DFT results

CsMnThS<sub>3</sub> (Cmcm) | r2SCAN+rVV10 | field gradient Vzz (Cs): 5.66 ×10²¹ V/m² | field gradient's asymmetry (Cs): 0.46 | quadrupole coupling size (Cs): 0.469 MHz | highest NQR line (Cs): 0.098 MHz | field gradient Vzz (Mn): -5.47 ×10²¹ V/m² | field gradient's asymmetry (Mn): 0.95
Rh<sub>6</sub>PdPt<sub>2</sub> (P4<sub>2</sub>/mnm) | DFT (r2SCAN) | field gradient Vzz (Pd): 1.28 ×10²¹ V/m² | field gradient's asymmetry (Pd): 0.25 | quadrupole coupling size (Pd): 20.5 MHz | highest NQR line (Pd): 6.08 MHz
Ti<sub>2</sub>IrPt (P4/mmm) | DFT (r2SCAN) | field gradient Vzz (Ti): 0.18 ×10²¹ V/m² | field gradient's asymmetry (Ti): 0.00 | quadrupole coupling size (Ti): 1.06 MHz | highest NQR line (Ti): 0.227 MHz
Rh<sub>2</sub>PtSn (P4/mmm) | DFT (r2SCAN) | field gradient Vzz (Rh): -4.14 ×10²¹ V/m² | field gradient's asymmetry (Rh): 0.18 | field gradient Vzz (Sn): -2.84 ×10²¹ V/m² | field gradient's asymmetry (Sn): 0.00